DFT results

compound & space group & method & formation energy from the elements [eV per atom] \\
\hline
WNbS$_{2}$Se$_{2}$ & P$\bar{6}$m2, hexagonal & rVV10 & -0.8 \\
Y4CNS2 & P2/m & DFT-r2SCAN & -1.9 \\
Zn$_{2}$Ga$_{2}$Sn$_{2}$Bi$_{5}$Sb & C2, monoclinic & DFT-HSE06 & 0.0 \\
Sr$_{2}$ZnCuO$_{4}$ & Amm2, orthorhombic & DFT-PBEsol & -1.9 \\
Cd2SnGeBr8 & P-1 & r2SCAN+rVV10 & -1.1 \\
Bi2Sb4As3Se3 & P-1 & DFT-PBEsol & -0.1 \\
CsIrS2 & P-3m1, #164 & PET-MAD-S 1.6 (machine-learned potential) & -0.8 \\
CuSc4AlTe8 & P-42m & DFT (LDA) & -0.7 \\
InAlB$_{2}$P$_{4}$ & Pm, monoclinic & GAM & 0.3 \\
Pb$_{3}$SnS$_{4}$ & C2/m, monoclinic & GAM & -0.4 \\
Hf2ZrCN & R3m & PET-MAD-S 1.6 (machine-learned potential) & -1.3 \\
Cu$_{2}$In$_{3}$ & P$\bar{3}$m1, trigonal & MACE-MPA-0 (machine-learned potential) & 0.0 \\
TaNb$_{3}$S$_{8}$ & C2/m, monoclinic & HSE06+D3(BJ) & -1.2 \\
LaCuSn$_{3}$ & I4mm, tetragonal & rMS-RPBEl & -0.4 \\
Na$_{2}$Ag$_{2}$TiS$_{4}$ & C222, orthorhombic & DFT-HSE06 & -1.0 \\
Ti$_{2}$SiAsTe$_{2}$ & P$\bar{4}$m2, tetragonal & HSE06+D3(BJ) & -0.8 \\